## HfMoN2O2 in C2/m
r²SCAN results
minimum atomic pair distance r_min: 1.771 angstrom

## thortveitite-type magnesium pyroarsenate
GGA-PBEsol results
minimum atomic pair distance r_min: 1.696 angstrom

## TeSe2 in P1
WC results
remark: doubtful: it includes the strain energy of another functional's geometry
alloy formation energy referenced to the P3121 phases of tellurium and selenium: -38.54 meV/atom

## VPd3Ni2Si3 in Amm2
GGA-PBEsol results
ΔHf: -0.51 eV atom⁻¹

## La2NiSi3(11-20) surface in P-6m2, t_film = 8.1 Å
GGA-PBE results
remark: doubtful: it includes the strain energy of another functional's geometry
specific surface energy: 1.06 J m⁻²

## HfZrTi2O8 in Imm2
MACE-MPA-0 (machine-learned potential) results
remark: doubtful: the cell and its end members may not have kept one structure
mixing enthalpy with respect to I41md ZrTiO4 and I41md HfTiO4: 0.442 meV/atom

## W3MoSe4Te3S in Pm
r2SCAN+rVV10 results
remark: doubtful: it includes the strain energy of another functional's geometry
ΔHf: -0.46 eV atom⁻¹

## MnS in Fm-3m, (110) surface, 6.8 Å film
DFT-LDA results
specific surface energy: 0.97 J m⁻²

## TiPtSe2Te2, Cl substituting for Te (next to 3 Ti) in a sheet, 1 in 8
r²SCAN results
N(E) within ~0.4 eV of EF: 0.450 states/eV per atom

## ZrSnS2TeSe, isolated sheet
PET-OMat-S (machine-learned potential) results
ΔHf: -0.78 eV atom⁻¹

## WSSe in P3m1, isolated sheet, number of layers: 3
HSE06@PBE results
remark: doubtful
ionization energy: 4.65 eV

## WSO6 in R-3
GGA-PBE results
hole effective mass (harmonic mean over directions): 2.804 m0
arithmetic mean of the Voigt and Reuss shear moduli: 140.4 GPa
E_Hill: 306.3 GPa
highest zone-center phonon frequency of the computed cell: 958.5 cm⁻¹
Poisson's ratio from the Hill-averaged bulk and shear moduli: 0.091
speed of sound (longitudinal, polycrystalline): 7.038 km/s

## Au5Ag in C2/m
GGA-PBE results
N(E) within ~0.2 eV of EF: 0.273 states/eV per atom

## GeSi2N4 in Cc
GFN1-xTB (tight binding) results
computed E_gap: 3.54 eV

## Sc3BIn in R-3m
r²SCAN results
remark: doubtful
N(E) within ~0.4 eV of EF: 0.711 states/eV per atom

## W2Mo2S5Se3 in Cm, isolated sheet, number of layers: 2
PBE+D3(BJ) results
computed direct gap Eg,dir: 1.423 eV

## Hg2AlIn3Se8 in C2
GGA-PBEsol results
crystallographic density Dx: 6.013 g/cc
average distance from each atom to its closest neighbor: 2.543 angstrom
cell length a: 8.319 angstrom
b: 11.21 angstrom
c: 8.320 angstrom
β (conventional cell): 90.00 degrees

## Fe3Rh3Si2Ge in P-6
GGA-PBEsol results
remark: doubtful: the cell and its end members may not have kept one structure
mixing enthalpy with respect to P-62m FeRhGe and P-62m FeRhSi: -11.77 meV/atom

## MgZn3S2Se2(11-20) surface in P3m1, t_film = 8.0 Å
GGA-PBE results
CBM depth below vacuum: 3.64 eV

## IrO2 in Pa-3
GGA-PBEsol results
remark: doubtful
N(E) within ~0.4 eV of EF: 0.608 states/eV per atom

## Nb2CN(100) surface in C2/m, t_film = 20.0 Å
RPBE results
remark: doubtful: it includes the strain energy of another functional's geometry
specific surface energy: 1.17 J m⁻²

## Si2CGe(11-20) surface in P3m1, t_film = 5.2 Å
GGA-PBE results
specific surface energy: 0.55 J m⁻²

## RuCoSi2(110) surface in P4/mmm, t_film = 4.1 Å
GGA-PBEsol results
work function Φ: 5.07 eV

## Fe3Ge(111) surface in Pm-3m, t_film = 6.2 Å
GGA-PBEsol results
magnetic moment per atom: 1.66 μ_B/atom